DFT results

DFT-PBEsol run on KLaIrO4 [I4mm], +1.5% biaxial strain in the (110) plane, other dimensions held finished: mean distance to the nearest neighbour = 2.130 Å, shortest distance from Ir to its first shell of neighbours = 1.989 Å, longest distance from Ir to its first shell of neighbours = 2.079 Å
DFT-PBEsol run on CoFeB [No. 46], +1.6% (001) biaxial strain, out-of-plane dimension fixed finished: mean distance to the nearest neighbour = 2.124 Å, shortest distance from B to its first shell of neighbours = 2.107 Å, longest distance from B to its first shell of neighbours = 2.164 Å
DFT-PBEsol run on AuCu3-type ScIn₃ [No. 221], +2% (001) biaxial strain, out-of-plane dimension fixed finished: mean distance to the nearest neighbour = 3.179 Å, shortest distance from In to its first shell of neighbours = 3.179 Å, longest distance from In to its first shell of neighbours = 3.210 Å
DFT-PBE run on ScTe₂Sb₃Se [No. 160], -3% (101̄0) biaxial strain, out-of-plane dimension fixed finished: mean distance to the nearest neighbour = 2.897 Å, shortest distance from Sb to its first shell of neighbours = 2.818 Å, longest distance from Sb to its first shell of neighbours = 3.242 Å
DFT-PBEsol run on As₂Te₃, 2D sheet finished: mean distance to the nearest neighbour = 2.714 Å, height between the outermost atoms = 6.004 Å, lattice constant a = 3.974 Å, lattice constant b = 9.910 Å, mean distance from the Te site to its first shell of neighbours = 2.763 Å
DFT-r2SCAN run on Cd₂AsBr [No. 187], constrained to the Cd₂AsI lattice finished: mean distance to the nearest neighbour = 2.927 Å, mean distance from the Br site to its 6 nearest neighbours = 3.245 Å
DFT-PBE run on Ga₃AlAs₂Sb₂ [No. 160], +2.25% (0001) biaxial strain, out-of-plane dimension fixed finished: mean distance to the nearest neighbour = 2.583 Å, shortest distance from Sb to its first shell of neighbours = 2.678 Å, longest distance from Sb to its first shell of neighbours = 2.718 Å
DFT-PBEsol run on Ca₂TiSiO₆ [No. 123], +1% [110] uniaxial strain, lateral dimensions fixed finished: mean distance to the nearest neighbour = 1.970 Å, shortest distance from O to its first shell of neighbours = 1.717 Å, longest distance from O to its first shell of neighbours = 1.883 Å
DFT-PBE run on WCrO₆, 2D sheet, constrained to the WMoO₆ lattice (remark: doubtful) finished: mean distance to the nearest neighbour = 1.738 Å, height between the outermost atoms = 6.066 Å, mean distance from the Cr site to its 5 nearest neighbours = 1.866 Å
DFT-r2SCAN run on HfSiTe, sheet, +2% biaxial strain in its plane finished: mean distance to the nearest neighbour = 2.793 Å, height between the outermost atoms = 6.856 Å, shortest distance from Hf to its first shell of neighbours = 2.788 Å, longest distance from Hf to its first shell of neighbours = 2.958 Å
DFT-PBE run on WMn [Cmmm], +2.25% shear strain between [100] and [001] finished: mean distance to the nearest neighbour = 2.555 Å, shortest distance from Mn to its first shell of neighbours = 2.555 Å, longest distance from Mn to its first shell of neighbours = 3.138 Å
DFT-r2SCAN run on YSc₄N₅ [No. 71], +1.6% (001) biaxial strain, out-of-plane dimension fixed finished: mean distance to the nearest neighbour = 2.279 Å, shortest distance from Sc to its first shell of neighbours = 2.257 Å, longest distance from Sc to its first shell of neighbours = 2.350 Å
DFT-PBEsol run on PbZr₃O₄F₆ [No. 225], +1.5% (001) biaxial strain, out-of-plane dimension fixed finished: mean distance to the nearest neighbour = 2.195 Å, shortest distance from Pb to its first shell of neighbours = 2.567 Å, longest distance from Pb to its first shell of neighbours = 2.567 Å
DFT-PBEsol run on NbMoSe2Te2, sheet, -3% biaxial strain in its plane finished: mean distance to the nearest neighbour = 2.614 Å, height between the outermost atoms = 4.004 Å, shortest distance from Se to its first shell of neighbours = 2.525 Å, longest distance from Se to its first shell of neighbours = 2.640 Å
DFT-PBEsol run on CoCu [No. 194], +1.6% [11̄00] uniaxial strain, lateral dimensions fixed finished: mean distance to the nearest neighbour = 2.455 Å, shortest distance from Co to its first shell of neighbours = 2.455 Å, longest distance from Co to its first shell of neighbours = 2.527 Å
DFT-PBEsol run on MnFeTe₂, 2D sheet, uniaxial ΔL/L0 = -1% along the in-plane direction orthogonal to a shortest lattice vector finished: mean distance to the nearest neighbour = 2.543 Å, height between the outermost atoms = 3.625 Å, shortest distance from Fe to its first shell of neighbours = 2.539 Å, longest distance from Fe to its first shell of neighbours = 2.555 Å, transverse strain in the plane = 0.890 %
DFT-PBEsol run on W₃MoO₁₂ [No. 25], -4.5% (001) biaxial strain, out-of-plane dimension fixed finished: mean distance to the nearest neighbour = 1.785 Å, shortest distance from Mo to its first shell of neighbours = 1.703 Å, longest distance from Mo to its first shell of neighbours = 1.828 Å
DFT-r2SCAN run on CaZn₂N₂ [No. 10], constrained to the SrZn₂N₂ lattice finished: mean distance to the nearest neighbour = 2.082 Å, mean distance from the Ca site to its 16 nearest neighbours = 3.063 Å
DFT-PBE run on HfPbSe2Te2, sheet finished: mean distance to the nearest neighbour = 2.766 Å, height between the outermost atoms = 3.622 Å, lattice constant a = 3.827 Å, lattice constant b = 7.346 Å, mean distance from the Pb site to its 6 nearest neighbours = 3.122 Å
DFT-PBE run on SnCdSTe [No. 160], constrained to the PbCdSTe lattice (remark: doubtful) finished: mean distance to the nearest neighbour = 2.877 Å
DFT-PBE run on ZrHfGe₂ [No. 59], constrained to the ZrTiGe₂ lattice finished: mean distance to the nearest neighbour = 2.691 Å, mean distance from the Hf site to its 10 nearest neighbours = 2.916 Å
DFT-PBE run on Fe₂SbPSe₆, 2D sheet finished: mean distance to the nearest neighbour = 2.353 Å, height between the outermost atoms = 3.371 Å, lattice constant a = 6.329 Å, mean distance from the Fe site to its 6 nearest neighbours = 2.430 Å
DFT-r2SCAN run on Pd2InBi [Pmn21], on the lattice of Pd2InSb finished: mean distance to the nearest neighbour = 2.687 Å, mean distance from the Bi site to its 6 nearest neighbours = 2.791 Å
DFT (LDA) run on MgZn₂S₃ [No. 156], +3% (0001) biaxial strain, out-of-plane dimension fixed finished: mean distance to the nearest neighbour = 2.341 Å, shortest distance from Zn to its first shell of neighbours = 2.314 Å, longest distance from Zn to its first shell of neighbours = 2.371 Å